Calculations on Lu2PaNbO8 in I-4, no. 82 with DFT-HSE06 yield a ΔHf of -3.51 eV per atom.
Calculations on BeAs2O6 in C2 with DFT-HSE06 yield a ΔHf of -1.55 eV per atom.
Calculations on CsRbSn2I4Br2 in Pmc21, no. 26 with r2SCAN+rVV10 yield a ΔHf of -1.13 eV per atom.
With DFT-r2SCAN, we obtain for Sc5Ge4 in P41212, no. 92 a ΔHf of -0.93 eV per atom.
Calculations on La6RuI10 in P-1, no. 2 with r2SCAN+rVV10 yield a ΔHf of -1.51 eV per atom.
Calculations on Ir3Si2 in P-3m1, no. 164 with DFT-r2SCAN yield a ΔHf of -0.68 eV per atom.
Calculations on Sc3TiAs4 in Cmmm, no. 65 with DFT-r2SCAN yield a ΔHf of -1.43 eV per atom.
With DFT-r2SCAN, we obtain for InTaN2 in P63/mmc, no. 194 a ΔHf of -0.46 eV per atom.
Calculations on Rb2Nb40Sb11Te4I2 in Imm2, no. 44 with r2SCAN+rVV10 yield a ΔHf of -0.44 eV per atom.
With r2SCAN+rVV10, we obtain for MoGa6Al7Sb7As7 in R3, no. 146 a ΔHf of -0.21 eV per atom.
With r2SCAN+rVV10, we obtain for CaHgCdF6 in P-6, no. 174 a ΔHf of -2.82 eV per atom.
Calculations on Fe3Pd13 in Amm2, no. 38 with DFT-r2SCAN yield a ΔHf of -0.13 eV per atom.